Computed values

formula	space group	system	method	remark	net magnetization [μB/atom]
Nb	-	(110)-cut slab, ~9 Å thick, outermost Nb replaced by Ti	DFT-PBE	doubtful	0.56
monoclinic FeCo₂Pt₃ (010)	C2/m, No. 12	d_slab = 7.6 Å	DFT-PBE	-	1.35
Mn3Sn	P63/mmc	(0001) surface, 6.4 Å film	DFT-PBEsol	-	1.48
RhCo	-	(001)-cut slab, ~8 Å thick ({10-11} of the parent hexagonal lattice)	DFT-PBE	-	1.26